hcp Cu, +4.5% biaxial strain in the (0001) plane, other dimensions held | sX-LDA | N(E) within ~0.2 eV of EF: 0.225 states/eV per atom | ⟨vF⟩: 14.79 10⁵ m/s
monoclinic V5Al in #12, on the lattice of Cr5Al | WC | N(E) within ~0.2 eV of EF: 1.292 states/eV per atom
rhombohedral Sc2NO in #166 | r²SCAN+SOC | N(E) within ~0.2 eV of EF: 0.265 states/eV per atom
trigonal K2AlF6 in #164, at 10 GPa | LAK | N(E) within ~0.2 eV of EF: 1.275 states/eV per atom
Pt3Al5 in Cmmm, on the lattice of Pt3Cu5 | HISS | N(E) within ~0.2 eV of EF: 0.173 states/eV per atom
InB3NP3 in Pm, at 12 GPa | DFT-PBEsol | N(E) within ~0.2 eV of EF: 0.242 states/eV per atom
Zr2Pb in I4/mcm | revTPSS | N(E) within ~0.2 eV of EF: 0.531 states/eV per atom
hexagonal Re3Fe in #194 | DFT-PBEsol | N(E) within ~0.2 eV of EF: 1.007 states/eV per atom | electron spin polarization in an energy window around EF: 0.72 %